Computed values

Q: What does DFT (r2SCAN) give for the (101) surface of SrCd2 [Imma] (ending in 2 Cd over Sr)?
A: The tensile surface stress τ averaged over in-plane directions is -0.3 N/m.

Q: What does r2SCAN+rVV10 give for the (10-14) surface of pilsenite (Bi4Te3) [R-3m] (ending in half a plane of Te over Bi)?
A: The tensile surface stress τ averaged over in-plane directions is 0.3 N/m.

Task: estimate the DFT (r2SCAN) result for a (1 0 0) slab of ReBa₂O₅ [Pnma, orthorhombic] (terminated by BaO₂ (out of BaReO₂) over O, Re (out of BaReO₂) and BaO).
Answer: tensile surface stress τ averaged over in-plane directions 1.0 N/m

Q: What does DFT (r2SCAN) give for a (0 0 1) slab of Ga₂In₂IrCa [Pmma, orthorhombic] (terminated by Ca over 2 In)?
A: The tensile surface stress τ averaged over in-plane directions is 0.9 N/m.

Q: What does r2SCAN+rVV10 give for a (1 0 1) slab of Bi₂GaLa₇N₂ [I4/mmm, tetragonal] (terminated by a half-occupied layer of Ga over La)?
A: The tensile surface stress τ averaged over in-plane directions is 0.9 N/m.

Q: What does DFT (r2SCAN) give for a (101̄1) slab of rhombohedral BiAgSe₂ [R3̄m, rhombohedral] (terminated by a half-occupied layer of Bi over Se)?
A: The tensile surface stress τ averaged over in-plane directions is 0.2 N/m.

Task: estimate the r2SCAN+U+rVV10 result for the (100) surface of Fe(BF4)2 [C2/m] (ending in half a plane of F over B, half a plane of F and 2 F).
Answer: tensile surface stress τ averaged over in-plane directions 0.3 N/m

Task: estimate the r2SCAN+U result for a (1 1̄ 1) slab of MgFeC₂O₆ [P1̄, triclinic] (terminated by 2 O over MgFeC₂O₂).
Answer: tensile surface stress τ averaged over in-plane directions 1.3 N/m

Task: estimate the DFT (r2SCAN) result for a (0 0 1) slab of Cu₂BaAs₂ [I4/mmm, tetragonal] (terminated by a half-occupied layer of Ba over As).
Answer: tensile surface stress τ averaged over in-plane directions 0.7 N/m

Q: What does DFT (r2SCAN) give for the (110) surface of CrMnAl [I4mm] (ending in CrMnAl over CrMnAl)?
A: The tensile surface stress τ averaged over in-plane directions is 0.8 N/m.

Task: estimate the DFT (r2SCAN) result for the (101) surface of YAu2 [I4/mmm] (ending in Au over Y).
Answer: tensile surface stress τ averaged over in-plane directions 0.1 N/m

Q: What does DFT (r2SCAN) give for a (101̄0) slab of K₂Cs [P6₃/mmc, hexagonal] (terminated by a half-occupied layer of K over 2 K and Cs₂K)?
A: The tensile surface stress τ averaged over in-plane directions is 0.1 N/m.

Q: What does DFT (r2SCAN) give for the (10-10) surface of hexagonal diamond Si [P63/mmc] (ending in Si over Si)?
A: The tensile surface stress τ averaged over in-plane directions is -0.9 N/m.

Task: estimate the DFT (r2SCAN) result for a (1 0 0) slab of Bi₂Rh₂La [P2₁/m, monoclinic] (terminated by Bi over RhBi).
Answer: tensile surface stress τ averaged over in-plane directions 1.0 N/m

Q: What does DFT (r2SCAN) give for a (2 0 1̄) slab of SrP₃ [C2/m, monoclinic] (terminated by Sr over Sr and 6 P)?
A: The tensile surface stress τ averaged over in-plane directions is 0.0 N/m.

Q: What does DFT (r2SCAN) give for the (10-10) surface of Nd3CuGeS7 [P63] (ending in S over S and Nd) (remark: 4f levels left out)?
A: The tensile surface stress τ averaged over in-plane directions is 0.9 N/m.